DFT results

* MnMo (No. 129), lattice parameters set to MnCr values: PBEsol mean nearest-neighbour distance 2.358 angstrom, average distance from the Mo site to its 14 nearest neighbors 2.604 angstrom
* TaW2Al5 (P4/mmm): PET-MAD-S 1.6 (machine-learned potential) formation energy from the elements -0.10 eV per atom
* Zr3Nb2C4 (C2/m), on the lattice of Ti3Nb2C4: r2SCAN mean nearest-neighbour distance 2.138 angstrom, first-shell ⟨d⟩ at the Zr site 2.219 angstrom
* MgMnRu4Ga2 (Immm): PBEsol calculated density 9.589 g/cc, mean nearest-neighbour distance 2.569 angstrom, a 5.972 angstrom, cell parameter along the b axis 5.992 angstrom, unit-cell edge length c 12.06 angstrom
* NbSn₃S₂Se₆ (No. 156): rev-vdW-DF2 DOS within ~0.4 eV of E_F 0.264 states/eV per atom
* CoPd4In3 (P2/m), +1.6% biaxial strain in the (001) plane, other dimensions held: HSE12 DOS within ~0.4 eV of E_F 0.256 states/eV per atom, maximum local spin moment 2.014 Bohr magnetons
* Gd₂Sc₂O (No. 123), under 8 GPa: PBEsol+SOC net magnetic moment μ 2.79 μB per atom
* CeNiPb (P63/mmc): PET-OMat-S (machine-learned potential) volume 22.7 Å3/atom
* PbVO3 (P4/mmm): r2SCAN formation energy from the elements -2.07 eV per atom
* body-centered cubic Li: r2SCAN-L DOS within ~0.2 eV of E_F 0.462 states/eV per atom, mean Fermi speed 8.414 10⁵ m/s
* Y₆ScInN₈ (No. 10): PET-OMat-S (machine-learned potential) bulk modulus K 157 GPa
* Ca2FeO3 (Immm): PBEsol theoretical energy gap 0.00 eV